Relaxed structures from a DFT study of these cases:
- an O vacancy with added H and NH2 near the interface of SiO2 on Si(001) (model 2)
- an O vacancy near the interface of SiO2 on Si(001) (model 2)

They can include metastable forms and reference structures, such as a clean host or a free molecule. Learned potentials proposed many of the starting structures, and made any amorphous part.

A periodic cell (H9NO83Si167, charge +1, net moment 1 μB), relaxed in r2SCAN:
260
Lattice="12.1738 0 0 0 12.1738 0 0.0833 -0.0539 29.9199" pbc="T T T"
H 12.113 8.178 0.057
Si 9.054 6.944 0.21
Si 7.039 10.748 0.553
Si 4.104 5.24 0.657
O 7.84 7.933 0.657
Si 0.929 0.411 0.822
O 8.585 5.576 0.938
O 3.863 6.792 1.047
H 3.521 1.224 1.116
Si 10.055 3.005 1.088
Si 11.152 7.749 1.088
O 2.038 11.419 1.131
Si 4.906 1.754 1.21
Si 0.017 4.088 1.212
Si 10.908 11.644 1.263
Si 7.311 8.836 1.94
O 2.975 9.091 1.873
Si 6.142 0.052 2.21
Si 8.726 4.583 2.231
Si 1.127 2.332 2.299
Si 4.734 3.752 2.36
Si 3.533 7.642 2.401
Si 2.505 10.556 2.439
Si 9.912 1.148 2.48
Si 12.046 6.06 2.455
Si 10.983 9.649 2.461
Si 6.731 4.262 3.53
Si 5.578 7.992 3.498
Si 7.922 0.656 3.632
Si 9.025 9.178 3.619
Si 4.345 11.486 3.602
Si 2.954 3 3.671
Si 1.788 6.667 3.692
Si 10.268 5.449 3.817
Si 0.628 10.215 3.817
Si 11.639 1.807 3.872
Si 6.12 6.117 4.888
Si 3.667 1.152 4.959
Si 7.3 2.469 4.985
Si 2.386 4.831 5.042
Si 9.631 7.34 5.04
Si 4.928 9.705 5.005
Si 8.48 10.985 5.01
Si 0.038 12.097 5.119
Si 10.965 3.648 5.154
Si 1.213 8.421 5.155
Si 5.476 1.812 6.333
Si 4.284 5.469 6.3
Si 1.885 0.556 6.402
Si 9.104 3.024 6.417
Si 7.846 6.693 6.398
Si 11.494 7.877 6.425
Si 3.092 9.085 6.389
Si 6.692 10.35 6.395
Si 10.324 11.53 6.393
Si 0.614 4.26 6.478
Si 6.084 0.001 7.729
Si 4.869 3.636 7.697
Si 3.67 7.265 7.731
Si 9.727 1.182 7.752
Si 1.242 2.386 7.761
Si 8.49 4.86 7.754
Si 12.137 6.077 7.808
Si 7.266 8.522 7.759
Si 10.928 9.719 7.769
Si 2.473 10.914 7.757
Si 7.909 0.571 9.102
Si 11.574 1.765 9.105
Si 3.061 3.018 9.106
Si 6.674 4.217 9.101
Si 10.312 5.445 9.142
Si 1.828 6.704 9.108
Si 5.449 7.912 9.122
Si 9.098 9.11 9.112
Si 0.613 10.33 9.096
Si 4.277 11.565 9.107
Si 2.438 4.859 10.439
Si 6.071 6.064 10.431
Si 3.658 1.187 10.493
Si 7.279 2.37 10.463
Si 10.931 3.58 10.454
Si 9.713 7.302 10.469
Si 1.222 8.534 10.481
Si 4.854 9.758 10.482
Si 8.518 10.935 10.481
Si 12.186 12.125 10.501
Si 9.113 2.928 11.813
Si 0.596 4.235 11.762
Si 4.266 5.461 11.802
Si 7.88 6.675 11.789
Si 11.539 7.944 11.817
Si 6.685 10.364 11.829
Si 1.842 0.557 11.874
Si 5.476 1.772 11.87
Si 3.025 9.189 11.859
Si 10.355 11.496 11.863
Si 1.244 2.443 13.133
Si 8.475 4.797 13.066
Si 12.123 6.074 13.073
Si 3.679 7.326 13.108
Si 7.293 8.526 13.127
Si 9.719 1.113 13.231
Si 4.898 3.643 13.177
Si 10.96 9.707 13.305
Si 6.048 12.119 13.278
Si 2.399 10.939 13.359
Si 1.79 6.732 14.334
Si 10.272 5.435 14.387
Si 11.608 1.805 14.465
Si 3.071 3.035 14.506
Si 6.745 4.224 14.535
Si 5.496 7.932 14.489
Si 7.892 0.495 14.639
Si 9.068 9.061 14.573
Si 4.256 11.498 14.736
Si 0.549 10.347 14.792
Si 10.969 3.664 15.727
Si 2.56 5.016 15.673
Si 6.336 6.173 15.792
Si 9.355 7.068 15.796
Si 7.464 2.436 15.907
Si 1.151 8.316 15.948
Si 3.724 1.293 15.958
Si 8.306 10.75 16.019
Si 0.05 0.203 16.061
Si 4.8 9.546 16.082
O 7.857 6.617 16.419
Si 0.665 4.39 16.893
H 9.482 11.225 16.855
Si 4.231 6.031 17.035
Si 11.396 7.384 17.051
Si 5.606 1.994 17.207
Si 9.407 2.779 17.245
Si 3.194 8.206 17.278
Si 1.899 0.861 17.369
Si 6.651 9.898 17.536
Si 10.518 0.741 17.579
N 12.055 5.806 17.873
O 5.344 3.339 18.089
H 2.228 11.877 18.241
O 5.988 0.833 18.261
H 11.284 5.388 18.405
O 11.271 8.226 18.431
Si 1.499 2.93 18.495
O 9.191 3.663 18.649
H 0.524 6.153 18.592
Si 4.285 4.397 18.7
O 3.006 8.538 18.879
O 2.897 3.609 19.006
Si 6.045 11.595 19.024
O 9.904 10.316 19.179
O 8.828 7.959 19.406
Si 7.237 8.394 19.355
O 6.287 7.073 19.523
Si 10.221 8.783 19.52
Si 10.559 11.751 19.567
O 4.584 11.327 19.678
O 0.474 3.046 19.751
O 12.113 11.586 20.036
O 4.857 4.928 20.112
Si 8.932 3.313 20.227
O 7.146 11.723 20.213
O 7.966 2.026 20.319
Si 2.936 8.335 20.489
H 6.977 9.216 20.558
Si 5.374 6.35 20.675
O 2.401 0.069 20.841
O 9.679 0.115 20.819
O 10.339 2.946 20.93
O 1.425 7.88 20.867
O 10.999 8.723 20.922
Si 8.124 0.561 21.003
O 8.249 4.541 21.026
O 4.072 7.279 20.978
Si 3.69 11.259 21.018
Si 11.925 2.821 21.178
O 3.191 9.739 21.219
Si 0.839 -0.027 21.273
O 0.234 1.393 21.736
Si 12.199 7.955 21.694
O 11.684 6.427 21.793
O 6.275 5.982 21.974
O 0.153 3.927 22.261
Si 7.316 4.784 22.348
O 4.595 11.651 22.284
H 7.811 0.566 22.432
O 0.784 11.123 22.489
O 6.588 3.379 22.728
Si 11.99 5.34 22.947
O 0.17 8.692 23.127
O 8.198 5.212 23.638
Si 0.096 10.237 23.631
O 1.113 5.855 23.733
Si 4.609 -0.013 23.817
O 4.958 1.556 23.754
O 10.742 10.742 23.814
O 10.771 5.309 23.978
Si 6.104 2.628 24.091
O 3.147 11.886 24.454
Si 9.412 4.775 24.629
O 9.554 3.162 24.717
O 5.728 11.414 24.69
O 7.326 1.853 24.833
O 8.216 10.617 24.771
O 3.221 5.224 24.976
O 5.589 6.357 24.96
O 6.308 8.879 24.965
O 0.977 10.435 24.979
Si 9.732 11.085 25.037
O 5.478 3.751 25.052
O 9.659 0.528 25.227
Si 1.643 5.423 25.188
Si 8.833 1.908 25.441
Si 6.743 10.378 25.378
Si 4.722 5.095 25.486
O 0.955 3.994 25.584
Si 2.409 10.961 25.552
Si 6.048 7.593 25.892
O 3.349 9.704 25.933
O 9.225 5.433 26.095
O 1.299 6.628 26.216
O 10.309 10.173 26.238
O 2.919 2.506 26.489
Si 1.377 2.923 26.738
O 7.4 7.235 26.7
O 0.464 1.558 26.804
O 2.178 11.769 26.93
O 8.773 2.229 27.02
O 4.878 7.887 26.969
O 6.705 10.509 27.01
O 4.701 5.137 27.102
H 3.613 2.599 27.15
Si 8.276 6.009 27.275
Si 3.756 8.978 27.332
O 12.035 8.509 27.51
Si 1.104 7.433 27.611
Si 11.139 9.877 27.582
Si 0.905 0.244 27.681
O 7.285 4.804 27.738
O 12.01 11.22 27.852
O 2.442 8.286 27.967
O 5.424 2.898 28.063
O 1.15 3.698 28.122
Si 5.752 4.494 28.134
O 5.519 0.278 28.262
O 4.446 10.033 28.362
Si 5.857 10.853 28.379
O 9.278 0.147 28.494
Si 8.874 1.717 28.534
O 9.141 6.574 28.527
O 0.915 6.275 28.745
O 10.016 9.785 28.772
Si 5.863 1.665 29.033
O 1.255 0.769 29.177
O 7.455 1.823 29.295
Si 1.307 4.777 29.292
O 9.878 2.644 29.397
O 5.481 5.112 29.594
Si 9.397 11.093 29.587
O 2.874 4.706 29.755

A periodic cell (H9NO83Si167, charge +2), relaxed in r2SCAN:
260
Lattice="12.1738 0 0 0 12.1738 0 0.0833 -0.0539 29.9199" pbc="T T T"
H 12.115 8.192 0.064
Si 9.059 6.974 0.224
Si 7.019 10.76 0.55
Si 4.084 5.253 0.664
O 7.839 7.953 0.676
Si 0.925 0.417 0.808
O 8.588 5.596 0.934
H 3.515 1.242 1.118
Si 10.039 3.019 1.078
O 3.821 6.801 1.057
Si 11.153 7.774 1.099
O 2.032 11.435 1.149
Si 4.901 1.771 1.216
Si 12.173 4.111 1.23
Si 10.898 11.658 1.256
Si 7.296 8.861 1.947
O 2.963 9.113 1.892
Si 6.133 0.069 2.215
Si 8.713 4.603 2.226
Si 1.113 2.346 2.292
Si 4.718 3.77 2.367
Si 3.514 7.66 2.41
Si 9.9 1.165 2.474
Si 12.031 6.084 2.469
Si 10.977 9.674 2.468
Si 2.496 10.579 2.458
Si 6.715 4.293 3.53
Si 5.563 8.016 3.501
Si 7.91 0.685 3.633
Si 9.012 9.213 3.622
Si 4.335 11.516 3.612
Si 2.933 3.022 3.672
Si 1.77 6.695 3.706
Si 10.246 5.478 3.82
Si 0.614 10.246 3.829
Si 11.623 1.832 3.867
Si 6.104 6.147 4.891
Si 3.652 1.184 4.968
Si 7.284 2.502 4.987
Si 2.367 4.857 5.044
Si 9.611 7.373 5.041
Si 4.913 9.731 5.009
Si 8.467 11.02 5.015
Si 0.02 12.131 5.125
Si 10.947 3.676 5.151
Si 1.193 8.451 5.165
Si 5.458 1.856 6.342
Si 4.262 5.505 6.299
Si 1.865 0.594 6.408
Si 9.086 3.065 6.42
Si 7.827 6.733 6.4
Si 11.469 7.918 6.428
Si 3.073 9.122 6.392
Si 6.675 10.386 6.396
Si 10.306 11.573 6.4
Si 0.59 4.299 6.477
Si 6.062 0.037 7.728
Si 4.85 3.688 7.706
Si 3.645 7.301 7.73
Si 9.71 1.229 7.759
Si 1.222 2.43 7.761
Si 8.472 4.905 7.759
Si 12.113 6.12 7.808
Si 7.249 8.563 7.763
Si 10.904 9.762 7.774
Si 2.449 10.949 7.759
Si 7.885 0.617 9.097
Si 11.558 1.821 9.112
Si 3.033 3.075 9.107
Si 6.654 4.281 9.112
Si 10.29 5.5 9.147
Si 1.8 6.754 9.109
Si 5.424 7.955 9.114
Si 9.075 9.162 9.121
Si 0.586 10.374 9.101
Si 4.25 11.608 9.105
Si 2.407 4.917 10.445
Si 6.051 6.136 10.449
Si 12.173 0.004 10.5
Si 3.629 1.24 10.479
Si 7.244 2.418 10.451
Si 10.917 3.644 10.459
Si 9.694 7.358 10.481
Si 1.187 8.578 10.49
Si 4.822 9.793 10.472
Si 8.497 10.992 10.488
Si 9.081 2.985 11.782
Si 0.572 4.304 11.789
Si 4.236 5.522 11.804
Si 7.859 6.774 11.813
Si 11.51 7.993 11.847
Si 6.641 10.431 11.813
Si 1.827 0.618 11.874
Si 5.438 1.826 11.858
Si 2.994 9.237 11.852
Si 10.344 11.56 11.861
Si 8.412 4.846 13.028
Si 1.221 2.501 13.141
Si 12.088 6.132 13.135
Si 3.634 7.381 13.113
Si 9.693 1.189 13.205
Si 4.846 3.691 13.164
Si 7.28 8.649 13.165
Si 5.991 -0.001 13.265
Si 10.963 9.781 13.318
Si 2.412 10.999 13.346
Si 10.188 5.431 14.385
Si 1.773 6.793 14.402
Si 11.572 1.884 14.457
Si 3.042 3.085 14.521
Si 6.69 4.272 14.503
Si 5.452 8.026 14.474
Si 7.851 0.552 14.569
Si 9.053 9.296 14.633
Si 0.58 10.448 14.772
Si 4.233 11.557 14.775
Si 9.133 7.153 15.56
Si 2.524 5.029 15.735
Si 6.228 6.222 15.721
Si 7.385 2.453 15.832
Si 10.866 3.677 15.79
Si 12.123 0.241 16.029
Si 3.647 1.351 15.997
Si 1.289 8.498 15.987
Si 4.891 9.634 16.131
Si 8.446 11.043 16.155
O 7.75 6.711 16.333
H 10.399 7.405 16.61
Si 0.421 4.894 16.793
Si 4.21 6.115 17.015
Si 11.928 7.137 17.107
Si 5.577 2.011 17.206
Si 9.305 2.565 17.217
Si 10.093 0.25 17.253
Si 3.292 8.304 17.349
Si 1.764 1.02 17.384
Si 6.759 10.033 17.579
O 5.398 3.414 18.012
O 5.983 0.916 18.327
H 2.123 12.1 18.32
N 0.417 4.257 18.537
Si 4.396 4.501 18.647
O 9.078 3.289 18.691
O 11.549 7.314 18.68
O 10.786 9.841 18.713
H 11.649 3.95 18.8
Si 1.624 2.899 18.9
O 2.982 3.746 18.934
O 3.052 8.523 18.959
Si 5.971 11.659 19.076
H 0.642 4.997 19.21
O 9.034 7.943 19.219
Si 10.688 11.387 19.246
Si 7.468 8.451 19.317
Si 10.575 8.403 19.422
O 6.455 7.174 19.487
O 4.473 11.397 19.648
O 12.137 11.825 19.845
O 5.017 4.997 20.041
Si 9.161 3.036 20.301
O 6.967 11.735 20.345
O 1.171 2.636 20.414
O 9.587 11.454 20.436
O 10.758 2.879 20.587
Si 5.582 6.391 20.636
Si 3.064 8.297 20.577
H 7.362 9.228 20.569
O 8.445 1.663 20.695
O 11.132 8.492 20.917
O 2.326 -0.004 20.967
Si 8.313 0.091 21.048
O 4.282 7.301 21.003
O 1.6 7.767 21.029
O 8.502 4.262 21.119
Si 3.677 11.264 21.058
O 3.298 9.715 21.286
Si 0.742 11.998 21.27
Si 12.096 2.575 21.455
O 6.552 5.935 21.849
O 11.855 6.186 21.777
Si 0.141 7.747 21.756
O 12.213 1.079 22.04
O 0.59 10.707 22.187
Si 7.468 4.672 22.331
O 4.628 11.719 22.264
H 8.244 12.055 22.49
O 12.204 3.677 22.594
O 6.597 3.353 22.697
Si 12.034 5.212 23.06
O 0.113 8.455 23.217
Si 12.214 10.051 23.555
O 8.272 5.118 23.658
Si 4.63 -0.001 23.818
O 4.989 1.567 23.81
O 1.202 5.733 23.757
O 10.718 10.628 23.783
Si 6.172 2.615 24.09
O 10.815 5.385 24.076
O 3.154 11.877 24.411
Si 9.475 4.753 24.69
O 5.736 11.396 24.679
O 7.434 1.832 24.75
O 9.678 3.143 24.757
O 0.997 10.416 24.808
O 8.228 10.628 24.797
O 5.6 6.364 24.925
O 3.286 5.117 25.019
O 6.343 8.872 24.971
Si 9.761 11.046 25.03
O 5.608 3.748 25.08
O 9.744 0.496 25.197
Si 1.714 5.358 25.235
Si 8.916 1.875 25.423
Si 6.754 10.376 25.388
Si 4.803 5.074 25.492
Si 2.392 10.929 25.475
O 0.995 3.952 25.641
Si 6.056 7.584 25.886
O 3.324 9.672 25.88
O 9.233 5.401 26.145
O 1.36 6.594 26.221
O 10.339 10.142 26.232
O 2.905 2.407 26.637
O 7.388 7.194 26.711
O 0.439 1.527 26.82
Si 1.369 2.878 26.808
O 4.875 7.893 26.945
O 2.12 11.711 26.855
O 8.781 2.184 26.999
O 6.702 10.52 27.016
O 4.791 5.163 27.105
H 3.62 2.661 27.232
Si 8.291 6.003 27.316
Si 3.745 8.98 27.295
O 12.038 8.476 27.497
Si 1.119 7.415 27.605
Si 11.139 9.841 27.592
Si 0.897 0.202 27.67
O 7.338 4.79 27.831
O 12.006 11.182 27.88
O 2.443 8.288 27.955
O 5.43 2.919 28.091
O 1.095 3.668 28.175
Si 5.79 4.506 28.177
O 5.498 0.29 28.262
O 4.422 10.051 28.317
Si 5.834 10.865 28.371
O 9.286 0.132 28.489
Si 8.878 1.7 28.524
O 9.159 6.619 28.539
O 0.917 6.269 28.746
O 10.004 9.762 28.773
Si 5.862 1.668 29.04
O 1.283 0.729 29.157
O 7.458 1.804 29.284
Si 1.295 4.776 29.312
O 9.871 2.64 29.389
O 5.477 5.139 29.621
Si 9.39 11.079 29.582
O 2.872 4.702 29.744

A periodic cell (H9NO83Si167), relaxed in r2SCAN:
260
Lattice="12.1738 0 0 0 12.1738 0 0.0833 -0.0539 29.9199" pbc="T T T"
H 12.115 8.189 0.062
Si 9.065 6.967 0.222
Si 7.022 10.757 0.552
Si 4.094 5.253 0.67
O 7.843 7.946 0.674
Si 0.935 0.414 0.807
O 8.597 5.587 0.926
H 3.524 1.244 1.107
Si 10.046 3.016 1.081
O 3.833 6.802 1.06
Si 11.158 7.77 1.102
O 2.04 11.431 1.147
Si 4.91 1.771 1.22
Si 0.007 4.109 1.235
Si 10.905 11.654 1.254
O 2.971 9.111 1.89
Si 7.304 8.855 1.95
Si 6.138 0.066 2.22
Si 8.722 4.601 2.23
Si 1.123 2.343 2.295
Si 4.727 3.769 2.372
Si 3.523 7.659 2.418
Si 9.909 1.161 2.474
Si 12.041 6.082 2.474
Si 10.984 9.672 2.47
Si 2.503 10.576 2.462
Si 6.726 4.293 3.536
Si 5.571 8.016 3.508
Si 7.919 0.683 3.637
Si 9.02 9.21 3.626
Si 4.34 11.514 3.62
Si 2.943 3.021 3.68
Si 1.78 6.693 3.714
Si 10.254 5.476 3.824
Si 0.623 10.243 3.834
Si 11.633 1.827 3.871
Si 6.114 6.147 4.9
Si 3.662 1.183 4.978
Si 7.296 2.5 4.993
Si 9.621 7.37 5.047
Si 4.922 9.732 5.019
Si 8.475 11.018 5.02
Si 2.375 4.854 5.055
Si 0.03 12.127 5.133
Si 10.957 3.672 5.157
Si 1.202 8.451 5.174
Si 4.272 5.505 6.31
Si 1.876 0.59 6.42
Si 5.471 1.855 6.351
Si 9.097 3.061 6.43
Si 7.838 6.731 6.409
Si 11.479 7.915 6.437
Si 3.082 9.121 6.404
Si 6.687 10.385 6.405
Si 10.313 11.57 6.407
Si 0.597 4.292 6.49
Si 6.078 0.037 7.74
Si 4.864 3.687 7.716
Si 3.656 7.301 7.744
Si 9.719 1.223 7.771
Si 1.227 2.421 7.777
Si 8.485 4.903 7.768
Si 12.121 6.117 7.819
Si 7.262 8.561 7.773
Si 10.909 9.759 7.783
Si 2.462 10.949 7.776
Si 7.9 0.612 9.118
Si 11.562 1.808 9.134
Si 3.046 3.073 9.113
Si 6.668 4.281 9.124
Si 1.807 6.753 9.121
Si 5.439 7.954 9.127
Si 9.085 9.156 9.138
Si 0.591 10.373 9.108
Si 4.272 11.605 9.121
Si 10.299 5.501 9.163
Si 12.168 -0.015 10.528
Si 3.647 1.242 10.488
Si 7.264 2.421 10.466
Si 10.926 3.641 10.47
Si 2.418 4.912 10.452
Si 6.078 6.139 10.464
Si 9.704 7.356 10.506
Si 1.183 8.581 10.497
Si 4.853 9.793 10.492
Si 8.508 10.983 10.51
Si 9.093 2.998 11.807
Si 0.579 4.312 11.796
Si 4.251 5.528 11.8
Si 7.872 6.775 11.849
Si 2.999 9.248 11.838
Si 1.839 0.618 11.873
Si 5.455 1.834 11.871
Si 11.52 7.994 11.874
Si 6.676 10.398 11.857
Si 10.346 11.516 11.909
Si 1.232 2.501 13.134
Si 8.46 4.862 13.071
Si 12.078 6.123 13.149
Si 3.629 7.392 13.089
Si 9.708 1.182 13.207
Si 4.875 3.71 13.174
Si 7.346 8.638 13.242
Si 6.01 -0.003 13.267
Si 2.413 11.001 13.342
Si 10.932 9.733 13.4
Si 1.779 6.817 14.38
Si 5.439 8.037 14.436
Si 11.589 1.873 14.456
Si 3.05 3.113 14.505
Si 6.712 4.313 14.523
Si 10.198 5.491 14.451
Si 7.87 0.537 14.576
Si 9.115 9.066 14.811
Si 0.608 10.406 14.778
Si 4.237 11.561 14.765
Si 2.49 5.044 15.718
Si 6.229 6.285 15.728
Si 7.389 2.457 15.819
Si 10.891 3.672 15.762
Si 12.134 0.216 16.006
Si 3.644 1.37 15.968
Si 1.252 8.457 16.008
Si 9.332 6.947 16.073
Si 4.884 9.633 16.11
Si 8.487 10.993 16.119
O 7.616 6.893 16.38
Si 0.372 4.999 16.738
Si 11.616 7.196 16.864
Si 4.182 6.136 16.972
Si 10.087 0.263 17.215
Si 5.567 2.034 17.181
Si 9.319 2.577 17.178
H 9.516 5.963 17.244
Si 1.746 1.078 17.346
Si 3.263 8.32 17.303
Si 6.757 10.055 17.537
O 5.374 3.438 17.98
H 2.126 0.035 18.332
O 5.945 0.952 18.33
N 0.419 4.365 18.501
O 11.496 7.367 18.536
Si 4.377 4.537 18.608
O 9.066 3.258 18.678
O 10.768 9.895 18.694
Si 1.587 2.98 18.834
H 11.641 4.102 18.77
O 2.97 3.779 18.937
O 3.068 8.552 18.931
Si 5.97 11.673 19.032
H 0.669 5.125 19.142
O 9.002 8.02 19.235
Si 10.685 11.433 19.216
Si 10.57 8.421 19.332
Si 7.433 8.492 19.284
O 6.451 7.187 19.471
O 4.481 11.394 19.637
O 12.143 11.857 19.826
O 5.014 5.01 20.013
O 1.129 2.659 20.345
Si 9.135 3.046 20.283
O 6.971 11.756 20.304
O 9.608 11.523 20.436
Si 3.067 8.31 20.534
H 7.275 9.256 20.543
O 10.722 2.9 20.615
Si 5.574 6.406 20.601
O 8.406 1.699 20.741
O 11.149 8.491 20.836
O 2.339 0.014 20.966
Si 8.301 0.111 21.027
O 4.279 7.317 20.989
O 1.61 7.762 21.001
Si 3.679 11.264 21.032
O 8.475 4.285 21.093
Si 0.749 12.031 21.24
O 3.281 9.722 21.274
Si 12.091 2.6 21.418
Si 0.137 7.76 21.688
O 6.523 5.947 21.842
O 11.854 6.198 21.755
O 0.061 1.112 22.025
O 0.587 10.744 22.169
Si 7.449 4.69 22.301
O 4.63 11.707 22.254
H 8.212 12.039 22.465
O 12.23 3.695 22.571
O 6.584 3.368 22.694
Si 12.034 5.226 23.03
O 0.101 8.469 23.159
Si 12.212 10.057 23.513
O 8.259 5.123 23.639
Si 4.63 -0.006 23.797
O 4.989 1.563 23.802
O 1.188 5.747 23.758
O 10.718 10.632 23.774
Si 6.165 2.621 24.076
O 10.81 5.384 24.051
O 3.155 11.878 24.403
Si 9.466 4.762 24.661
O 5.731 11.396 24.676
O 7.425 1.844 24.753
O 9.67 3.151 24.75
O 0.995 10.403 24.781
O 8.227 10.627 24.797
O 5.6 6.363 24.93
O 3.276 5.13 25.023
O 6.341 8.873 24.972
Si 9.761 11.05 25.015
O 5.588 3.743 25.077
O 9.736 0.501 25.188
Si 1.702 5.366 25.228
Si 8.912 1.883 25.413
Si 6.751 10.38 25.382
Si 4.795 5.075 25.489
Si 2.383 10.924 25.451
O 0.993 3.957 25.645
Si 6.053 7.586 25.886
O 3.318 9.671 25.87
O 9.225 5.413 26.122
O 1.351 6.599 26.221
O 10.338 10.152 26.225
O 2.905 2.406 26.637
O 7.382 7.2 26.717
O 0.44 1.533 26.825
Si 1.371 2.884 26.809
O 2.107 11.706 26.833
O 4.87 7.897 26.943
O 8.791 2.186 26.994
O 6.701 10.523 27.011
O 4.785 5.16 27.103
H 3.623 2.669 27.223
Si 8.291 6.004 27.305
Si 3.741 8.988 27.288
O 12.034 8.481 27.496
Si 1.115 7.419 27.605
Si 11.135 9.848 27.586
Si 0.9 0.202 27.665
O 7.336 4.79 27.815
O 12.002 11.187 27.877
O 2.439 8.296 27.951
O 5.429 2.92 28.09
O 1.105 3.673 28.178
Si 5.789 4.507 28.172
O 5.504 0.292 28.262
O 4.42 10.059 28.307
Si 5.837 10.867 28.371
O 9.287 0.135 28.488
Si 8.884 1.705 28.52
O 9.16 6.611 28.532
O 0.921 6.272 28.745
O 9.999 9.767 28.765
Si 5.865 1.67 29.043
O 1.297 0.719 29.151
O 7.462 1.814 29.274
Si 1.3 4.78 29.319
O 9.877 2.643 29.386
O 5.481 5.141 29.616
Si 9.391 11.082 29.584
O 2.88 4.71 29.743
